Simulation summary

wurtzite-derived MgGeN2, under biaxial strain of +3% in the (001) plane
functional: vdW-DF-cx
hole conductivity effective mass (directional harmonic mean): 0.520 m0